Calculated properties

## Li₃Al₂(PO₄)₃ (#1)
r2SCAN meta-GGA results
density: 2.44 g/cm³
energy above competing phases: 64 meV/atom
cohesive energy: 5.50 eV/atom